At the WC level, ordered Al0.75In0.25P in P-43m shows a transverse acoustic velocity vT in polycrystalline form of 3.691 km/s and a Debye temperature derived from elastic moduli of 437.6 K.

According to MACE-MPA-0 (machine-learned potential), Ga4Sb3As in P-43m has a transverse acoustic velocity vT in polycrystalline form of 2.233 km/s and a Debye temperature derived from elastic moduli of 243.0 K.